Computed values

r2SCAN run on Pd3NiSiGe3 (Pm) finished: average distance d_avg from Ge to the 6 nearest atoms = 2.532 Å, average distance d_avg from Si to the 6 nearest atoms = 2.501 Å